DFT results

With r²SCAN+U+rVV10, we obtain for Co₂SbBr₈ [C2/m] a ΔH_f of -0.52 eV/atom.